Calculated properties

Compound  Space group  System  Theory  Remark  Result
cubic molybdenum  Im-3m, #229  Au(Mo) center  RPBE + defect scattering theory  -  dilute-limit defect resistivity per at.% 7.04 μΩ cm per at.%
α-calcium fluoride  -  As(F) center  HSE06  -  shortest As–F bond length, q = +2 1.89 angstrom; off-center distance of the As dopant, charge state +2 1.72 angstrom; shortest As–F bond length, q = +1 2.09 angstrom; off-center distance of the As dopant, charge state +1 1.57 angstrom; shortest As–F bond length, q = 0 2.15 angstrom; off-center distance of the As dopant, charge state 0 1.67 angstrom
sinoite (disilicon dinitride oxide)  -  Mg(Si) center  DD-RSH-CAM  a charge may not be stable; the host's gap may be too wide  (0/+) thermodynamic transition level above the valence band edge 1.38 eV; (0/+) thermodynamic transition level below the conduction band edge 6.73 eV
hydroxylated MgO(111), with 13.1 bridging OH per nm²  -  reaction OH* + MeSO3H → O3SMe* + H2O (surface group's replacement), 0.91 nm² cell  r²SCAN+rVV10  not checked against measurements; a higher saddle may lie on the way; a lower path may exist; the saddle covers only a later part of the step; the saddle may be that of another motion  Ea (relative to the path's starting point) 0.99 eV; TS energy vs. separated reactants -0.66 eV; ΔE‡_rev (referenced to an intermediate) 1.07 eV
amorphous Al2O3 with 7.2 F per nm²  -  N atom (bonded to 2 C and Si, and to Al of the surface) of intact adsorbed SiH3(NiPr2), coverage 0.90 per nm²  PBEsol ΔSCF on r²SCAN+rVV10 geometries  not checked against measurements; one small patch, and a learned potential made the glass; the surface is metastable, as it has a lower form; a bond of the surface opens  N 1s XPS chemical shift vs. the N atom bonded to 2 C and Si in the free SiH3(NiPr2) molecule 2.23 eV
unsupported (110) slab of rutile GeO2 (space group P42/mnm) containing 4 cation layers  -  2×1 cell, with 1 H2O taken up on each face per 36 Å² cell  r²SCAN+rVV10  not checked against measurements  cation interlayer distance d_1,2, counted from the surface and averaged over the two sides of the slab 3.132 angstrom; cation interlayer distance d_2,3, counted from the surface and averaged over the two sides of the slab 3.123 angstrom
H-passivated Si(100)-2×1 surface (one H per dimer atom) relative to amorphous SiO2 with 4.1 OH groups per nm²  -  initial uptake of HfCl4 with no inhibitor, precursor at 10 Pa  transition-state theory on ωB97M-V//r²SCAN+rVV10 (no better than guessing on published processes)  r2SCAN+rVV10 missed its lab check on sticking probabilities; first steps on ideal surfaces, not a film's selectivity; one patch of a glass that a learned potential made; the limits are for a further step that takes 1 s or no time; the slab has a lower form; this approach missed its lab check on selectivity  lower limit of the log10 uptake rate ratio (H-terminated Si/SiO2) at 150 °C -20.3; lower limit of the log10 uptake rate ratio (H-terminated Si/SiO2) at 250 °C -17.3; lower limit of the log10 uptake rate ratio (H-terminated Si/SiO2) at 350 °C -15.1; upper limit on the base-10 logarithm of the ratio of precursor uptake rates on hydrogen-passivated silicon versus SiO2 at 150 °C -13.4; upper limit on the base-10 logarithm of the ratio of precursor uptake rates on hydrogen-passivated silicon versus SiO2 at 250 °C -11.7; upper limit on the base-10 logarithm of the ratio of precursor uptake rates on hydrogen-passivated silicon versus SiO2 at 350 °C -10.5
amorphous InGaZnO4  -  Zn atom (bonded to 5 O; 2.47 Å from the defect) at interstitial H (charge -1; as a hydroxyl; nearest metals Zn at 2.5 Å, Zn at 2.5 Å, Ga at 2.7 Å, In at 2.9 Å and Ga at 3.0 Å)  r2SCAN  not checked against measurements; a learned potential made the glass; it may ionize in a larger cell; metals trap two of the electrons, and in HSE06 such forms are almost never as stable as charge +1; without the cell's charged background, about 0.2 eV higher per unit of positive charge; with the core hole its sign may differ  Zn 1s BE shift (initial state only) vs. mean Zn BE of the defect-free film 0.10 eV; initial-state chemical shift of the Zn 1s XPS binding energy from the same atom's defect-free value 0.02 eV
SiH3N(CH3)2* → SiH2N(CH3)2* + H* on the Si/Ti-terminated C54-TiSi2(131) surface (lattice parameters a < b < c)  -  -  harmonic transition-state theory on r²SCAN+rVV10//rev-vdW-DF2  the same calculation in rev-vdW-DF2 missed its lab check on barriers  log10 k_fwd (s⁻¹) at 200 °C 13.0; log10 k_fwd (s⁻¹) at 300 °C 13.1; log10 k_fwd (s⁻¹) at 400 °C 13.1; base-10 logarithm of the per-site reverse rate constant in s⁻¹ at 300 °C and unit coverages 6.7; log10 of the reaction probability per incident gas molecule at 300 °C 0.0
bare Ru(0001)  -  reaction Ru(EtCp)2 → C14H17Ru* + H* (by C-H scission; Ru(EtCp)2 = bis(ethylcyclopentadienyl)ruthenium) at a full inhibitor layer of bis(dimethylamino)dimethylsilane (bound by SiMe2(NMe2)2 → SiC6H17N2* + ½ H2; 1.9 per nm²), less one molecule per cell,, 1.57 nm² cell, gas at 10 Pa  transition-state theory on r²SCAN+rVV10  not checked against measurements; an unconfirmed saddle; with estimated vibrations  Arrhenius parameter Ea for the rate constant from the adsorbed state at 250 °C 0.19 eV; log10 of the pre-exponential factor for the reaction from the adsorbed state in s⁻¹ at 250 °C 12.8; log10 of the forward rate constant from the adsorbed state (s⁻¹) at 250 °C 11.0; log10 of the back-reaction rate constant in s⁻¹ at 250 °C 9.6; decadic logarithm of the reaction probability per incident molecule at 250 °C 0.0
gaseous GaCl2(NC4H8)  -  name: dichloro(pyrrolidino)gallium  r²SCAN-D4//ωB97X-D3(BJ)  this method's mean absolute error is over its lab check's limit  vertical ionisation energy (VIE) 8.43 eV
H-terminated 4H-SiC(000-1) with bilayer steps  -  reaction CH4(g) + H* → CH3* + H2(g) (exchange with a surface group; the two bonds swap partners) at a surface Si atom at a step's edge, 2.62 nm² cell  transition-state theory on ωB97M-V//r²SCAN+rVV10  not checked against measurements  log10 of the gas-surface reaction rate in s⁻¹ per free site at a reactant gas pressure of 1 Torr and 1100 °C -9.4; log10 of the gas-surface reaction rate in s⁻¹ per free site at a reactant gas pressure of 1 Torr and 1350 °C -7.3; log10 of the gas-surface reaction rate in s⁻¹ per free site at a reactant gas pressure of 1 Torr and 1600 °C -5.7
diamond cubic Si  Fd-3m  interstitial Sc, charge 0, spin 3/2, about Td symmetry, nucleus: Si with 4 Si at 2.35 to 2.36 Å, 8.06 Å from the atom with the most spin, mean of 24 alike  PBEsol on HSE06 geometries  the ground state is unsure; sensitive to the k-mesh; the isotropic part lacks core polarization  ²⁹Si Fermi contact term -4.63 MHz; ²⁹Si anisotropic hyperfine parameter b (with A∥ = a + 2b) -0.06 MHz
the gas-phase silylation TiI4 + SiHCl3 → Ti(SiCl3)I3 + HI  -  -  r²SCAN-D4//ωB97X-D3(BJ)  not checked against measurements  298 K reaction enthalpy 160.3 kJ/mol
gas-phase protolysis Pt(MeCp)(CH3)3 + HCOOH → Pt(HCOO)(MeCp)(CH3)2 + CH4  -  -  transition-state theory with Eckart tunneling on ωB97M-V//ωB97X-D3(BJ)  this method missed its lab check on rates  log10 per-collision reaction probability (HPL, 100 °C) -26.4; log10 per-collision reaction probability (HPL, 200 °C) -22.2; log10 per-collision reaction probability (HPL, 300 °C) -19.3; log10 per-collision reaction probability (HPL, 400 °C) -17.3
amorphous 3:1:2 indium-gallium-zinc oxide  -  Zn atom (bonded to 4 O at 1.92 to 2.03 Å), defect-free, quenched sample 7  HSE06 on r²SCAN geometries  such values missed their lab check; a learned potential made the glass  ⁶⁷Zn quadrupolar coupling constant C_Q 18.3 MHz
H-terminated Si0.5Ge0.5(100)-(2×1) surface with one H per dimer atom  -  etch step (*Ge)2(*SiH)GeH + HF(g) + H2O(g) → (*Ge)2(*SiH)GeF + H2(g) + H2O(g) (HF replacing H, with H2O as the proton's relay), 1.22 nm² cell  r²SCAN+rVV10  one random arrangement of the alloy  interatomic Ge-F distance in the activated complex (bond made by the reaction) 2.05 angstrom; interatomic O-H distance in the activated complex (bond made by the reaction) 1.02 angstrom; H-H distance at the transition state (a bond that the reaction forms) 0.93 Å; interatomic F-H distance in the activated complex (bond cleaved by the reaction) 1.47 angstrom; interatomic O-H distance in the activated complex (bond cleaved by the reaction) 1.34 angstrom; interatomic Ge-H distance in the activated complex (bond cleaved by the reaction) 1.80 angstrom
α-cristobalite SiO2(101) with 4.9 Si-H per nm²  -  etch step (*O)3SiH + HF(g) + NH3(g) → (*O)2SiHF + *OH + NH3(g) (HF breaking the Si-O back bond, with NH3 as the proton's relay), 1.63 nm² cell  HSE06-D3(BJ)//r²SCAN+rVV10  -  calculated energy gap Eg of the thin slab with its surface states prior to the reaction 8.44 eV; vacuum-referenced highest occupied eigenvalue of the slab prior to the step -8.95 eV; E_LUMO − E_vac of the slab before reaction -0.51 eV; calculated thin-slab E_gap incl. surface states after reaction and desorption of any volatile product 8.08 eV; top of the slab's occupied states relative to vacuum at the end of the step, with any evolved gas removed -8.73 eV; bottom of the slab's unoccupied states relative to vacuum at the end of the step, with any evolved gas removed -0.65 eV
the (11-25)[1-100] symmetric tilt grain boundary in hcp Os  -  -  PBEsol  the same calculation in r2SCAN missed its lab check  GBE (grain boundary energy) 2.788 J/m2
gallium phosphide  -  N(P)–V(P) center, in its lowest form at each charge  r2SCAN  one charge would lose its carrier to a band; not checked against measurements  (+/3+) thermodynamic transition level above the valence band edge -0.11 eV; pressure coefficient of ε(+3/+1) − EV -84 meV/GPa; pressure coefficient of the energy separation from the (+3/+1) level up to the CBM 65 meV/GPa
tetragonal Al4Ca  I4/mmm, #139  0.2 at.% excess Ca  RPBE + transition-state theory with r²SCAN vibrations  the same calculation in r2SCAN missed its lab check on diffusion in compounds; a lower path may exist  local Arrhenius slope −kB ∂ln D/∂(1/T) at 300 °C for net-transport, non-tracer D of whole formula units within the basal plane 1.25 eV; base-10 logarithm of the in-plane (basal) formula-unit diffusion coefficient for net, non-tracer transport, in cm²/s, at 100 °C -20.3; base-10 logarithm of the in-plane (basal) formula-unit diffusion coefficient for net, non-tracer transport, in cm²/s, at 300 °C -14.3; base-10 logarithm of the in-plane (basal) formula-unit diffusion coefficient for net, non-tracer transport, in cm²/s, at 400 °C -12.7
gas-phase reaction TeH(vinyl) → TeH2 + C2H2  -  -  ωB97M(2)//PBE0-D3(BJ)  not checked against measurements  enthalpy of activation at 298 K (one step) 262.5 kJ/mol
gaseous PH2Me⁺  -  doublet, cation of: methylphosphine  ωB97X-D3(BJ)  -  zero-point energy EZP 1.475 eV; lowest normal-mode frequency (harmonic) 198 cm⁻¹; ω_max (harmonic) 3183 cm⁻¹
surface species SiHOCH(CH2N(CH3)2)(CH3) on Si-terminated NiSi2(111)  -  -  rev-vdW-DF2  -  intramolecular O–Si bond length of the adsorbed species 1.67 angstrom; intramolecular Si–H bond length of the adsorbed species 1.49 angstrom